Computed values

Mo(110), with half a layer of O in threefold hollows (2×1), surface Mo atom (bonded to 2 O and 10 Mo, and to N of the adsorbate; 1.0 Å below the adsorbate-free surface's top heavy atom) beside reacted ZrCp(NMe2)3 (split into C9H17N2Zr (on Mo and O) and C2H6N (on Mo)), coverage 0.89 per nm² by r2SCAN ΔSCF on r2SCAN+rVV10 geometries (remark: its lab check passed, but had no case like this; other products may be lower) => BE(Mo 3d5/2) relative to the Fermi edge with single-line experimental calibration 228.39 eV, ΔEB(Mo 3d5/2) relative to the substrate line 0.50 eV, ΔBE_initial(Mo 3d5/2) vs. substrate peak 0.56 eV, final-state (screening) contribution to the Mo 3d5/2 binding energy shift from the substrate line -0.06 eV